Computed values

HSE06+D3(BJ)//r2SCAN+rVV10 gives a 6-atom Sb cluster on bare Ge(100), with buckled dimers (p(2×2)) (lowest form found, unreacted with the surface) (remark: the same calculation in r2SCAN+rVV10 missed its lab check) a mean adsorption energy per atom relative to free atoms (positive = exothermic) of 3.37 eV and a reaction energy for dissociation into adsorbed fragments of 4 and 2 atoms of 0.06 eV.
r2SCAN+rVV10 predicts that Sb_5 on clean Si(100)-p(2×2) with buckled dimers (lowest-lying isomer found, unreacted with the support) (remark: this method missed its lab check) has a mean adsorption energy per atom relative to free atoms (positive = exothermic) of 3.42 eV and a reaction energy for dissociation into adsorbed fragments of 3 and 2 atoms of -0.36 eV.